DFT (PBEsol) predicts that HfZrSiGeO8 (I-4m2) (remark: doubtful: it includes the strain energy of another functional's geometry) has an energy of mixing from HfZrSi2O8 and HfZrGe2O8 in the I-4m2 structure of 8.117 meV/atom.